DFT results

[DFT (r2SCAN)] orthorhombic TiGd₂O₅(210) surface (space group #62): ionization potential = 6.41 eV
[DFT (r2SCAN)] orthorhombic MoBa₂O₅ (space group #33): calculated min. direct gap = 3.17 eV
[DFT (r2SCAN)] monoclinic Al₂Ni₂O₇ (space group #12): calculated energy gap = 1.60 eV
[Meep, on r2SCAN] tetragonal Nb₄SnTi₄Pb₂Ba₄O₂₄ (space group #111) (remark: a lower bound): 248 nm extinction ratio as a wire-grid polarizer = 66.1 dB